DFT results

## cubic Fe(111)/cubic BAs(111)A interface, lattice match 3
r2SCAN+rVV10 results
remark: this method failed a lab check: work of separation
work of separation: 3.57 J m-2